Simulation summary

Within rev-vdW-DF2, O3 adsorbate on c(2×2) Cl/Cu(100), 0.5 ML Cl at fourfold hollows (coverage 0.99 per nm², intact) (remark: at best metastable, as a reacted form is lower in r2SCAN+rVV10; a bond of the surface opens) is found to have a shortest interfacial O-Cu bond, adsorbate O to substrate Cu of 1.97 Å.